Simulation summary

| Compound | System | Method | d(Co–Al) for the 4th–6th nearest Al atoms [Å] | Co–Al stretching force constant for the 4th to 6th nearest Al atoms [eV/Å²] |
|---|---|---|---|---|
| aluminum nitride | cobalt at an interstitial site, q = +1, 2 unpaired spins | r2SCAN meta-GGA | 2.44 | 3.6 |